Simulation summary

1. amorphous Si3N4 with surface densities of 4.3 NH2 and 4.3 NH per nm², reaction N-H* + Hf(NO3)4 → N-Hf(NO3)3* + HNO3 at a full inhibitor layer of acetylacetone (enol) (bound by Hacac + NH2* → C5H7O2* + NH3; 3.4 per nm²), less one molecule per cell,, cell footprint 1.16 nm²: optB88-vdW//r2SCAN+rVV10 (remark: not checked against measurements; its edge-sharing tetrahedra may be unusually reactive; one patch of a glass that a learned potential made; the slab has a lower form) ΔE_r for non-interacting reactants going to non-interacting products 0.55 eV
2. Al(C2H5)Br* dissociation to Al(C2H5)* + Br* on the Al3Sc(111) surface exposing both Al and Sc: RPBE//rev-vdW-DF2 (remark: this method puts whole depositions too far uphill) reaction energy at infinite separation of the adsorbed species -0.02 eV
3. H-terminated Si(100)-(2×1), one H per surface dimer atom, reaction MoO2Br2 → MoO2Br* + Br* (opening one of the surface's Si-Si bonds), cell footprint 1.18 nm²: rev-vdW-DF2//r2SCAN+rVV10 (remark: not checked against measurements) E(adsorbed products) − E(separated reactants) 0.17 eV
4. Al(N(CH3)2)2Cl* decomposition to Al(N(CH3)2)Cl* and N(CH3)2* on the Al-terminated (110) surface of Al3Ta: RPBE//rev-vdW-DF2 (remark: this method puts whole depositions too far uphill) reaction energy at infinite separation of the adsorbed species 0.19 eV
5. reaction AlH(dmap)* → AlH* + dmap* on Al-terminated θ-CuAl2(001), dmap: 1-dimethylamino-2-propoxide: RPBE//rev-vdW-DF2 (remark: this method puts whole depositions too far uphill) reaction energy at infinite separation of the adsorbed species 0.31 eV
6. a-SiO2 slab with 4.1 surface OH per nm², reaction [C2F3O2]* + Mo(CO)6 → [C2F3O2]Mo(CO)5* + CO at a full inhibitor layer of CF3COOH (bound by CF3COOH + OH* → C2O2F3* + H2O; 3.4 per nm²), less one molecule per cell,, cell footprint 1.45 nm²: r2SCAN+rVV10 (remark: not checked against measurements; one patch of a glass that a learned potential made; the slab has a lower form) E(adsorbed products) − E(separated reactants) 0.58 eV
7. clean (110) surface of GaSb, reaction Te (adatom) + Sb (top layer) → Te (top layer) + Sb (adatom) (an adatom's exchange into the top layer), cell cross-section 1.58 nm² parallel to the surface: HSE06-D3(BJ)//r2SCAN+rVV10 (remark: not checked against measurements) reaction energy ΔE 0.17 eV
8. hydrogenated amorphous silicon carbonitride (SiCN:H) with 39% H (modelled as Si36N22C28H54), reaction Si-N + CH3OH → Si-OCH3 + H-N of one molecule with one Si-N bond, at one 1.76 Å bond picked as typical, with the attacked Si bonded to 4 N, and the leaving N to 1 H and 2 Si at angles of 112° and 113° to the bond: rev-vdW-DF2 on r2SCAN+rVV10 geometries (remark: the same calculation in r2SCAN+rVV10 missed its lab check on reaction energies; the glass is a bond-switching model; other bonds change too) ΔE_rxn (vs. free molecule + empty glass, negative = favourable) 1.22 eV
9. reaction MoO(acac)2(OH)* → MoO2(acac)2* + H* on Mo(321), acac: acetylacetonate: RPBE//rev-vdW-DF2 (remark: this method puts whole depositions too far uphill) reaction energy at infinite separation of the adsorbed species -0.21 eV
10. cleavage of chlorine from surface-bound AlHCl, with AlH and Cl both staying adsorbed, on RuAl(100) terminated by aluminum: r2SCAN+rVV10//rev-vdW-DF2 (remark: this method puts whole depositions too far uphill) reaction energy at infinite separation of the adsorbed species 0.29 eV
11. decomposition of adsorbed CHNCH to adsorbed HCN and adsorbed CH on Al/Co-terminated CoAl(110): optB88-vdW//rev-vdW-DF2 (remark: not checked against measurements) reaction energy at infinite separation of the adsorbed species -1.25 eV
12. H-terminated Si0.5Ge0.5(100)-(2×1) (one H per dimer atom), reaction Ge-H* + Ge2H6 → Ge-GeH3* + GeH4, cell footprint 1.22 nm²: optB88-vdW//r2SCAN+rVV10 (remark: not checked against measurements; one random arrangement of the alloy) E(adsorbed products) − E(separated reactants) -0.57 eV, ΔE_r for non-interacting reactants going to non-interacting products -0.34 eV, energy of desorption of the volatile product 0.24 eV
13. m-HfO2(-111) with surface hydroxyls present as bridging OH (2.3 nm⁻²) and terminal OH (2.3 nm⁻²), reaction O-H* + Hf(NMe2)4 → O-Hf(NMe2)3* + HNMe2 (Hf(NMe2)4 = tetrakis(dimethylamido)hafnium), cell footprint 1.31 nm²: rev-vdW-DF2//r2SCAN+rVV10 (remark: not checked against measurements) E(adsorbed products) − E(separated reactants) -2.45 eV, ΔE_r for non-interacting reactants going to non-interacting products -2.19 eV, energy of desorption of the volatile product 0.26 eV
14. N2H4(ads) → 2 NH2(ads) on Cu(111): RPBE//rev-vdW-DF2 (remark: not checked against measurements) reaction energy at infinite separation of the adsorbed species -0.66 eV
15. reaction Zn(Me-amd)* → Zn* + Me-amd* on Rh(111), Me-amd: N,N'-dimethylacetamidinate: r2SCAN+rVV10//rev-vdW-DF2 (remark: this method puts whole depositions too far uphill; the slab's lower magnetic state isn't used) reaction energy at infinite separation of the adsorbed species -0.16 eV
16. the reaction CHC* → CH* + C* on N/Ti-terminated TiN(100): optB88-vdW//rev-vdW-DF2 (remark: not checked against measurements) reaction energy at infinite separation of the adsorbed species 1.69 eV
17. the reaction N2H4* + F* → NH2NH* + HF* on Ru(0001): r2SCAN+rVV10//rev-vdW-DF2 (remark: not checked against measurements) reaction energy at infinite separation of the adsorbed species 0.14 eV
18. borophosphosilicate glass (Si28B6P4O75, B:P:Si = 3:2:14), reaction P=O + H2O → P(OH)-OH of one molecule with one P=O bond, lowest among the bonds of this kind examined: PBE0-D3(BJ) on r2SCAN+rVV10 geometries (remark: the same calculation in r2SCAN+rVV10 missed its lab check on reaction energies; the glass is a bond-switching model) ΔE_rxn (vs. free molecule + empty glass, negative = favourable) -0.78 eV
19. the reaction CH3O* → CH3* + O* on Si-terminated Mo3Si(110): rev-vdW-DF2 (remark: not checked against measurements) reaction energy at infinite separation of the adsorbed species -0.70 eV
20. the reaction Al(N(CH3)2)3Cl* → Al(N(CH3)2)2Cl* + N(CH3)2* on Al/Rh-terminated RhAl(110): rev-vdW-DF2 (remark: this method puts whole depositions too far uphill) reaction energy at infinite separation of the adsorbed species -0.44 eV
21. decomposition of adsorbed SiH2CH3 to adsorbed CH3 and adsorbed SiH2 on Co/Si-terminated CoSi2(110): RPBE//rev-vdW-DF2 (remark: not checked against measurements) reaction energy at infinite separation of the adsorbed species 0.44 eV
22. clean (10-10) surface of Al0.25Ga0.75N, reaction NH3(g) → NH2* + H* (dissociative adsorption; NH2 goes to the Ga atom and H to the N atom) at two bonded surface atoms (bare Ga and bare N), cell cross-section 1.29 nm² parallel to the surface: HSE06-D3(BJ)//r2SCAN+rVV10 (remark: not checked against measurements; one random arrangement of the alloy) product energy referenced to the separated reactants -2.16 eV
23. clean Si(001)-(2×1) with a top layer of Ge, reaction Pb (adatom) + Ge (top layer) → Pb (top layer) + Ge (adatom) (an adatom's exchange into the top layer), cell cross-section 2.36 nm² parallel to the surface: r2SCAN+rVV10 (remark: not checked against measurements) reaction energy ΔE 0.76 eV, reaction energy for forming the product at the most favorable site found 0.35 eV
24. a-Al2O3 slab with 7.2 surface OH per nm², reaction nPrCOOH → C4H7O2* + H* (nPrCOOH = butanoic acid), cell footprint 1.11 nm²: ωB97M-V//r2SCAN+rVV10 (remark: not checked against measurements; one patch of a glass that a learned potential made; other bonds change too; the slab has a lower form) E(adsorbed products) − E(separated reactants) -1.67 eV